compound & space group & case & theory & adsorption energy of whole H2 in r2SCAN [eV] \\
\hline
TlCu7Pd24S14 & Cm & (001) surface & r2SCAN & -0.50 \\
ordered Hf$_{0.5}$Zr$_{0.5}$O$_{2}$ & P$\bar{1}$, no. 2 & (001) surface & r2SCAN & -0.25 \\